ordered Y2Fe2In0.5Ga0.5 in #12 by HSE -> energy of formation 0.34 eV/atom